DFT results

MoO on the (111) surface of molybdenum
functional: optB88-vdW//rev-vdW-DF2
remark: the same calculation in rev-vdW-DF2 missed its lab check
formation energy (against Mo(s), H2O(g) and H2(g)): -1.41 eV

SiIOCH3 adsorbate on TaSi2(10-12), Si-terminated
functional: rev-vdW-DF2
remark: this method missed its lab check; a pose with a barely broken bond is lower; some starts fell apart, so it may be short-lived
formation energy (against CH4(g), H2O(g), SiH4(g), HI(g) and H2(g)): -1.36 eV

interstitial O in amorphous InGaZnO4 of low density (5.24 g/cm³), at a site where it rests at charge 0 as a peroxide ion, with O bonded to Ga at 1.93 Å, In at 2.28 Å, and O bonded to Zn at 1.96 Å, In at 2.22 Å, Fermi level at the conduction band minimum, against ½O2
functional: DD-PBE0
remark: a learned potential made the glass; not checked against measurements, and a related check on crystals missed; one site in one model
formation energy (charge 0): 1.12 eV
formation energy (charge -2): -1.65 eV

CCN adsorbed on Al-terminated γ-TiAl(110)
functional: rev-vdW-DF2
remark: this method missed its lab check
formation energy (against CH4(g), NH3(g) and H2(g)): 2.39 eV